Computed values

RPBE on r2SCAN geometries run on RhSi (space group Pnma), Mo on Si's site (remark: not checked against measurements) finished: solution energy (against bulk Mo and bulk Si) = 3.36 eV
DFT-r2SCAN run on Si(110), with one H on each top Si atom, then modified (added HCl: 3.2 per nm²), recoil ejection of H from the surface, kick along the outward normal to the H atom, which has 1 H-Si bond to the surface and lies 0.97 Å below the highest atom, 1.25 nm² cell at 0 K finished: length of its H-Si bond to the surface (before the kick) = 1.47 Å, Bader charge of the kicked H (before the kick) = -0.60 e
r2SCAN+rVV10 run on Ge(001) 2×1 surface without co-adsorbates, reaction CH3* → CH2* + H* (decomposition of an adsorbed fragment; the group's H moves to a surface Ge atom that is three or more bonds from its site) at the two atoms of one dimer (Ge-CH3 and Ge-H), 2.56 nm² cell (remark: other bonds change too) finished: zero-point correction to the reaction energy = -0.09 eV
ωB97M-V//ωB97X-D3(BJ) run on gas-phase TaH(CH3)3Cl···BH3 adduct formed prior to ligand exchange to TaH2(CH3)3 and BH2Cl, singlet (remark: not checked against measurements) finished: enthalpy at 298 K relative to the separated reactants = -182.5 kJ/mol